Simulation summary

a-Sc0.9Si0.1O1.55 deposited on GaN by dielectric-dependent PBE0 (remark: a learned potential made the glass) → calculated gate dielectric bandgap 6.165 eV
amorphous Ca0.6Si0.4O1.4 on monolayer WSe2 by dielectric-dependent PBE0 (remark: a learned potential made the glass; this method failed its lab check) → calculated gate dielectric bandgap 6.775 eV
a-Ge0.7Y0.3O1.85 deposited on GaN by dielectric-dependent PBE0 (remark: a learned potential made the glass) → calculated gate dielectric bandgap 6.070 eV
a-Nb0.7Al0.3O2.2 deposited on GaN by dielectric-dependent PBE0 (remark: a learned potential made the glass) → calculated gate dielectric bandgap 5.798 eV